Computed values

compound & symmetry & case & method & density of states within about 0.2 eV of the Fermi level [states/eV per atom] \\
\hline
YSn3 & Fm-3m & at 2 GPa & r2SCAN+D3(BJ)+SOC & 0.661 \\